| compound | space group | method | remark | energy of mixing from CdTe and HgTe in the Fm-3m structure [meV/atom] |
|---|---|---|---|---|
| CdHg3Te4 | Pm-3m | DFT-PBEsol | doubtful: it includes the strain energy of another functional's geometry | 1.015 |